First-principles data

DD-PBE0 on HSE06 geometries predicts that the Va_C-Mg_C complex in cubic diamond (carbon) (spin-3/2 defect with charge -1, near-C_2h configuration) (remark: the ground state is unsure) has a net unpaired spin on all carbon atoms combined of 2.89 electrons and a net unpaired spin on all magnesium atoms combined of 0.12 electrons.